Computed values

Formula; Symmetry; Functional; Average Bader volume per Hg atom [Å3]; Average Bader volume per Mo atom [Å3]; Average Bader volume per Te atom [Å3]; Average Bader volume per F atom [Å3]
Hg3MoTe2F6; C2/m; r2SCAN+U+rVV10; 25.6; 10.6; 31.1; 14.9